SrCrO4 (strontium chromium oxide) in I41/a by DFT (r2SCAN) → density ρ 4.07 g/cm³, energy above the convex hull of competing phases 14 meV/atom, cohesive energy of the solid 5.30 eV atom⁻¹; vs experiment: SrCrO4 (P21/c): density 3.9 g/cm³
GdAg8Hg16B7Se32 in P-4 by r2SCAN+rVV10 → enthalpy of formation -0.22 eV atom⁻¹